| Formula | Space group | Method | Remark | Result |
|---|---|---|---|---|
| gallium telluride | C2/m | r2SCAN+rVV10 | - | elastic constant (C46) -4.5 GPa |
| Cs6Ho21S34Cl | C2/m | r2SCAN+rVV10 | - | elastic constant (C11) 90.7 GPa; elastic constant (C12) 26.8 GPa; elastic constant (C13) 26.8 GPa; elastic constant (C22) 85.2 GPa; elastic constant (C23) 37.9 GPa; elastic constant (C33) 86.7 GPa |
| Mg4TiRh5 | P4/mmm | r2SCAN | - | elastic constant (C11) 231 GPa; elastic constant (C12) 106 GPa; elastic constant (C13) 97.8 GPa; elastic constant (C33) 208 GPa; elastic constant (C44) 76.5 GPa; elastic constant (C66) 82.7 GPa |
| CaIn2F6 | C2/c | r2SCAN | - | elastic constant (C11) 102 GPa; elastic constant (C12) 51.7 GPa; elastic constant (C13) 52.7 GPa; elastic constant (C22) 90.0 GPa; elastic constant (C23) 46.2 GPa; elastic constant (C33) 155 GPa |
| Sr3In4Sn4 | Immm | r2SCAN | elastically unstable | elastic constant (C11) 52.3 GPa; elastic constant (C12) 39.6 GPa; elastic constant (C13) 27.9 GPa; elastic constant (C22) 44.6 GPa; elastic constant (C23) 28.6 GPa; elastic constant (C33) 59.3 GPa |
| Pd6B | C2/c | r2SCAN | - | elastic constant (C11) 236 GPa; elastic constant (C12) 149 GPa; elastic constant (C13) 139 GPa; elastic constant (C22) 236 GPa; elastic constant (C23) 135 GPa; elastic constant (C33) 240 GPa |
| NaBaScSi2O7 | P2_1/m | r2SCAN | - | elastic constant (C46) 16.0 GPa |
| Y3InO | P1 | r2SCAN+rVV10 | - | elastic constant (C11) 111 GPa; elastic constant (C12) 43.5 GPa; elastic constant (C13) 31.8 GPa; elastic constant (C22) 114 GPa; elastic constant (C23) 45.5 GPa; elastic constant (C33) 84.3 GPa |
| YCu4Sn | F-43m | r2SCAN | elastically unstable | elastic constant (C11) 68.8 GPa; elastic constant (C12) 126 GPa; elastic constant (C44) 34.1 GPa |
| Pr6CoBr10 | P-1 | r2SCAN+rVV10 | - | elastic constant (C11) 44.3 GPa; elastic constant (C12) 6.2 GPa; elastic constant (C13) 11.6 GPa; elastic constant (C22) 43.9 GPa; elastic constant (C23) 6.1 GPa; elastic constant (C33) 41.1 GPa |
| Pd4Pt5In4 | I4/m | r2SCAN | - | elastic constant (C16) 5.9 GPa |
| Ni5ZnTe | P4/mmm | r2SCAN | - | elastic constant (C11) 216 GPa; elastic constant (C12) 108 GPa; elastic constant (C13) 149 GPa; elastic constant (C33) 219 GPa; elastic constant (C44) 93.0 GPa; elastic constant (C66) 81.8 GPa |